Computed values

crystal  space group  system  method  result
(110)-oriented Ru5TiSi4 surface  P4/mmm, #123  slab thickness = 8.3 Å  DFT-r2SCAN  average nearest-neighbor distance ⟨dNN⟩ 2.472 Å; distance between the top and bottom atomic planes of the slab 6.630 Å; closest atom–atom distance 2.407 Å
AlPt3Ca2Si4  C222, #21  Ni-for-Pt substitution (4-fold site), 1-in-9 replacement  PET-OMat-S (machine-learned potential)  energy of substitution 1.0 eV
Ni2Zr3Ge4  C2/m  (010) surface, 8.0 Å film  DFT-r2SCAN  average nearest-neighbor distance ⟨dNN⟩ 2.459 Å; distance between the top and bottom atomic planes of the slab 6.308 Å; closest atom–atom distance 2.255 Å
Cr3C2  Cmcm, #63  -  HSE03+SOC  DOS within ~0.4 eV of EF 0.562 states/eV per atom